GaAl₂PAs₂ [Immm], at a pressure of 2 GPa
functional: PW91
density of states within about 0.2 eV of the Fermi level: 0.384 states/eV per atom

Ti₃ZrSi₂Ge₂ [Pm], ε_biax = -1.5% in the (001) plane
functional: PBEsol
density of states within about 0.2 eV of the Fermi level: 0.377 states/eV per atom
energy relative to the unstrained cell: 6.307 meV/atom
mean in-plane stress, positive in tension: -3.925 GPa

PbNbC₂ [P-3m1]
functional: PBE
density of states within about 0.2 eV of the Fermi level: 0.358 states/eV per atom

Sn₂Au₃Ag₃ [P-6m2]
functional: optB86b-vdW
density of states within about 0.2 eV of the Fermi level: 0.268 states/eV per atom

Pt₄CoFe₃ [C2/m], uniaxial strain ε = +0.5% along [001]
functional: PBEsol
density of states within about 0.2 eV of the Fermi level: 0.654 states/eV per atom
spin polarisation near the Fermi level: -40.17 %
largest spin moment on one atom: 3.058 μB

Al₃In₃Ag₂Co₂ [Pm], ε_biax = -4.5% in the (001) plane
functional: SCAN
density of states within about 0.2 eV of the Fermi level: 0.350 states/eV per atom

WTa [Cmmm], ε_biax = +1.2% in the (001) plane
functional: LAK
density of states within about 0.2 eV of the Fermi level: 0.728 states/eV per atom
mean Fermi velocity: 6.190 10⁵ m/s
energy relative to the unstrained cell: 5.238 meV/atom
mean in-plane stress, positive in tension: 4.059 GPa

NiHI [P63/mmc], -0.75% uniaxial strain along [0001]
functional: PBE
remark: doubtful
density of states within about 0.2 eV of the Fermi level: 0.471 states/eV per atom

SnSiGe2 [P2]
functional: PBEsol
density of states within about 0.2 eV of the Fermi level: 0.398 states/eV per atom
mean Fermi velocity: 10.52 10⁵ m/s

Fe₂Th [Fd-3m], at a pressure of 3 GPa
functional: LDA (VWN)
density of states within about 0.2 eV of the Fermi level: 1.354 states/eV per atom
spin polarisation near the Fermi level: -57.83 %
largest spin moment on one atom: 1.750 μB

In₄ISe₂S [Cm]
functional: LDA (VWN)
density of states within about 0.2 eV of the Fermi level: 0.475 states/eV per atom

AuLi₂Ge [F-43m], uniaxial strain ε = +0.8% along [001]
functional: rSCAN
density of states within about 0.2 eV of the Fermi level: 0.247 states/eV per atom
mean Fermi velocity: 10.04 10⁵ m/s

copper aluminum oxide [I4mm], at a pressure of 8 GPa
functional: rev-vdW-DF2+U
density of states within about 0.2 eV of the Fermi level: 0.182 states/eV per atom
mean Fermi velocity: 3.155 10⁵ m/s

GaAl₇CaBa [P2]
functional: optB88-vdW
density of states within about 0.2 eV of the Fermi level: 0.245 states/eV per atom

beta-nickel monoaluminide
functional: PBE
density of states within about 0.2 eV of the Fermi level: 0.425 states/eV per atom
mean Fermi velocity: 7.261 10⁵ m/s
Drude plasma energy (mean over directions): 7.174 eV
resistivity times mean free path, ρλ (mean over directions): 7.270 10⁻¹⁶ Ω m²

ordered PtGe₀.₅Si₀.₅ [Pmc2₁], ε_biax = +1% in the (001) plane
functional: PBEsol
density of states within about 0.2 eV of the Fermi level: 0.238 states/eV per atom
energy relative to the unstrained cell: 2.391 meV/atom
mean in-plane stress, positive in tension: 2.565 GPa

ZrTiN2 [R-3m]
functional: r2SCAN
density of states within about 0.2 eV of the Fermi level: 0.337 states/eV per atom

NiCo₃Fe₄ [I4/mmm], (100) biaxial strain, ε_∥ = +2.4%, ε_⊥ = 0
functional: PBE
density of states within about 0.2 eV of the Fermi level: 1.051 states/eV per atom
spin polarisation near the Fermi level: -69.78 %
largest spin moment on one atom: 2.860 μB
energy relative to the unstrained cell: 16.93 meV/atom
mean in-plane stress, positive in tension: 9.196 GPa

SnBi [I-4m2], +3.6% biaxial strain in the (100) plane, other dimensions held
functional: PBEsol
density of states within about 0.2 eV of the Fermi level: 0.580 states/eV per atom
mean Fermi velocity: 10.38 10⁵ m/s
energy relative to the unstrained cell: 25.34 meV/atom
mean in-plane stress, positive in tension: 3.381 GPa

WC-type molybdenum mononitride [P-6m2], ε_biax = -1.5% in the (0001) plane
functional: PBEsol
density of states within about 0.2 eV of the Fermi level: 0.523 states/eV per atom
mean Fermi velocity: 6.612 10⁵ m/s
energy relative to the unstrained cell: 9.958 meV/atom
mean in-plane stress, positive in tension: -10.82 GPa

VTiO₄ [I-4m2], ε_biax = +1.5% in the (001) plane
functional: PBE
density of states within about 0.2 eV of the Fermi level: 0.496 states/eV per atom
spin polarisation near the Fermi level: 91.14 %
largest spin moment on one atom: 1.024 μB

BSi2N [Pmm2]
functional: AM05
density of states within about 0.2 eV of the Fermi level: 0.181 states/eV per atom
mean Fermi velocity: 8.173 10⁵ m/s

Mo [Im-3m]
functional: PBE
density of states within about 0.2 eV of the Fermi level: 0.642 states/eV per atom
mean Fermi velocity: 7.876 10⁵ m/s
shear modulus (Hill average): 120.1 GPa
Young's modulus (Hill average): 311.9 GPa
elastic constant C11: 462.9 GPa
elastic constant C12: 156.7 GPa
lab value: shear modulus 125 GPa (bcc, polycrystal), Young's modulus 330 GPa (bcc, 293 K), C11 450 GPa (bcc), C12 172.4 GPa (single crystal, 298 K, adiabatic)

MgInLi₂ [Fm-3m], at a pressure of 2 GPa
functional: r2SCAN
density of states within about 0.2 eV of the Fermi level: 0.264 states/eV per atom